Compound	Symmetry	Case	Functional	Remark	Result
Hf2Sb	P4/nmm	-	DFT (PBE)	-	density of electronic states g(E) within roughly 0.4 eV on either side of the Fermi level 0.685 states/eV per atom
Ba2LaFe3O9	P-3m1	-	DFT (PBE)	-	density of electronic states g(E) within roughly 0.4 eV on either side of the Fermi level 0.292 states/eV per atom; spin polarisation in the vicinity of the Fermi level -39.73 %; maximum local spin moment 2.833 Bohr magnetons
NbWMo2Se8	P3m1	-1% biaxial strain in the (0001) plane	GFN1-xTB (tight binding)	-	density of electronic states g(E) within roughly 0.4 eV on either side of the Fermi level 0.283 states/eV per atom; strain energy 1.819 meV per atom; mean in-plane stress σ_∥ (positive = tensile) -1.613 GPa
TiMo3Te8	P-6m2	-	vdW-DF-cx	-	density of electronic states g(E) within roughly 0.4 eV on either side of the Fermi level 0.289 states/eV per atom
SbVS4	P-6m2	spins alternating (0001) planes	vdW-DF-cx	-	density of electronic states g(E) within roughly 0.4 eV on either side of the Fermi level 0.536 states/eV per atom; maximum local spin moment 0.741 Bohr magnetons
strontium hafnium ruthenium germanide SrHfRu2Ge2	No. 31	uniaxially strained by -1% along [010]	DFT (PBE)	-	density of electronic states g(E) within roughly 0.4 eV on either side of the Fermi level 0.599 states/eV per atom; strain energy 0.487 meV per atom; uniaxial stress σ (positive in tension) -0.630 GPa
W3MoSe2Te6	Pm	+1% biaxial strain in the (001) plane, other dimensions held	PBE+D3(BJ)	-	density of electronic states g(E) within roughly 0.4 eV on either side of the Fermi level 0.300 states/eV per atom; strain energy 2.620 meV per atom; mean in-plane stress σ_∥ (positive = tensile) 1.890 GPa
SnSi2CGe2	P3m1	-	rSCAN	doubtful	density of electronic states g(E) within roughly 0.4 eV on either side of the Fermi level 0.093 states/eV per atom
PdRuNi2Ge2Si2	Pm	-	optB88-vdW	-	density of electronic states g(E) within roughly 0.4 eV on either side of the Fermi level 0.299 states/eV per atom
Ta4CN	P-3	-	DFT (PBEsol)	-	density of electronic states g(E) within roughly 0.4 eV on either side of the Fermi level 0.327 states/eV per atom; total-energy difference E − E(ordered P31m) -5.816 meV per atom
indium lithium oxide InLi3O2	No. 67	-	SCAN	-	density of electronic states g(E) within roughly 0.4 eV on either side of the Fermi level 0.147 states/eV per atom
ordered Ta0.5Nb0.5W	No. 15	-	revTPSS	-	density of electronic states g(E) within roughly 0.4 eV on either side of the Fermi level 0.712 states/eV per atom
ordered PdTe0.5Se1.5	No. 4	biaxially strained by +2.4% in the (010) plane, cell otherwise fixed	DFT (PBEsol)	-	density of electronic states g(E) within roughly 0.4 eV on either side of the Fermi level 0.564 states/eV per atom; strain energy 11.91 meV per atom; mean in-plane stress σ_∥ (positive = tensile) 3.833 GPa
Mo3Si5C8	No. 156	biaxially strained by +1.5% in the (0001) plane, cell otherwise fixed	DFT (PBEsol)	-	density of electronic states g(E) within roughly 0.4 eV on either side of the Fermi level 0.423 states/eV per atom
As2PI	P3m1	-	revTPSS	-	density of electronic states g(E) within roughly 0.4 eV on either side of the Fermi level 0.391 states/eV per atom
niobium tin telluride NbSnTe4	No. 164	-	PBE+D3(BJ)	-	density of electronic states g(E) within roughly 0.4 eV on either side of the Fermi level 0.626 states/eV per atom
ordered Hf0.5Zr0.5Se1.25Te0.75	No. 6	biaxially strained by +2.4% in the (100) plane, cell otherwise fixed	PBE+D3(BJ)	-	density of electronic states g(E) within roughly 0.4 eV on either side of the Fermi level 0.197 states/eV per atom; strain energy 7.267 meV per atom; mean in-plane stress σ_∥ (positive = tensile) 1.829 GPa
tungsten titanium molybdenum telluride WTiMo2Te8	No. 25	-	vdW-DF-cx	-	density of electronic states g(E) within roughly 0.4 eV on either side of the Fermi level 0.453 states/eV per atom
titanium iron telluride TiFeTe4	No. 10	-3% (100) biaxial strain	rVV10	-	density of electronic states g(E) within roughly 0.4 eV on either side of the Fermi level 0.750 states/eV per atom; maximum local spin moment 1.471 Bohr magnetons; strain energy 10.52 meV per atom; mean in-plane stress σ_∥ (positive = tensile) -1.809 GPa
HfMo2SnS8	C2/m	-	SCAN	-	density of electronic states g(E) within roughly 0.4 eV on either side of the Fermi level 0.480 states/eV per atom
ordered Sn1.5Si1.5Ge2C	No. 25	-	DFT (PBEsol)	-	density of electronic states g(E) within roughly 0.4 eV on either side of the Fermi level 0.153 states/eV per atom
Sn2GeSi	Pm	+3.6% shear strain between [010] and [100]	revPBE	-	density of electronic states g(E) within roughly 0.4 eV on either side of the Fermi level 0.095 states/eV per atom
zirconium tungsten aluminum carbide Zr3W3Al2C4	No. 156	-	DFT (PBEsol)	-	density of electronic states g(E) within roughly 0.4 eV on either side of the Fermi level 0.420 states/eV per atom
ordered Hf0.5Zr0.5NbS4	No. 10	-	DFT (PBE)	-	density of electronic states g(E) within roughly 0.4 eV on either side of the Fermi level 0.665 states/eV per atom
ordered NbAs0.5P0.5	No. 8	uniaxially strained by +1% along [001]	DFT (PBEsol)	-	density of electronic states g(E) within roughly 0.4 eV on either side of the Fermi level 0.270 states/eV per atom; strain energy 1.072 meV per atom; uniaxial stress σ (positive in tension) 2.177 GPa
AlB2As3	No. 164	-	PBEsol+D3(BJ)	-	density of electronic states g(E) within roughly 0.4 eV on either side of the Fermi level 0.333 states/eV per atom
Mo5B2Si T2 phase	-	-	DFT-LDA	-	density of electronic states g(E) within roughly 0.4 eV on either side of the Fermi level 0.636 states/eV per atom
rhodium boride Rh5B4	No. 194	under an applied pressure of 6 GPa	AM05	-	density of electronic states g(E) within roughly 0.4 eV on either side of the Fermi level 0.320 states/eV per atom
Hf5Zr2N7	C2/m	at 6 GPa	vdW-DF-cx	-	density of electronic states g(E) within roughly 0.4 eV on either side of the Fermi level 0.290 states/eV per atom
ordered Nb0.75Ta0.25O2	No. 21	-2% (100) biaxial strain	r2SCAN meta-GGA	doubtful	density of electronic states g(E) within roughly 0.4 eV on either side of the Fermi level 0.176 states/eV per atom
In3Ag5O4	C2/m	on the lattice of In3Na5O4	DFT (PBE)	-	density of electronic states g(E) within roughly 0.4 eV on either side of the Fermi level 0.268 states/eV per atom
cobalt nickel silicide CoNi3Si8	No. 166	+1% (0001) biaxial strain	DFT (PBE)	-	density of electronic states g(E) within roughly 0.4 eV on either side of the Fermi level 0.240 states/eV per atom; strain energy 2.289 meV per atom; mean in-plane stress σ_∥ (positive = tensile) 2.899 GPa